Simulation summary

formula, space group, case, theory, lowest optical phonon at the zone centre (negative if imaginary) [cm⁻¹]
anatase TiO2, I41/amd, -2% uniaxial strain along [001], PET-OMAD-S (machine-learned potential), 120.1
Al5As3P2, R3m, -, GFN1-xTB (tight binding), 41.09
Ge5Si, P3m1, -, PET-MAD-S 1.6 (machine-learned potential), 56.73
AsBrCd2, R3m, -, MACE-MPA-0 (machine-learned potential), 24.97
TaW3Si8, Cmmm, -, PET-OMAD-S (machine-learned potential), 114.1
MoN2Ti, P-6m2, on the lattice of ZrMoN2, PET-OMAD-S (machine-learned potential), 179.9
NiPdSi, F-43m, -, PBE, 204.8
PbSnSSe, Pmm2, "-2.25% biaxial strain in the (001) plane, other dimensions held", LDA, 47.04